bare α-Al2O3(0001), surface Al atom (bonded to 3 O, and to Cl of the adsorbate; 0.4 Å above the adsorbate-free surface's top heavy atom; one of 3 alike) beside the adsorbed product of the step MoCl5 → MoCl4* + Cl*, coverage 0.73 per nm²
functional: r2SCAN ΔSCF on r2SCAN+rVV10 geometries
remark: its lab check passed, but had no case like this; its calibration, in a metal, may not carry over; the product may have lower forms
core-level Al 2p3/2 binding energy (from the vacuum level of the adsorbate-free surface, calibrated to one measured line): 78.99 eV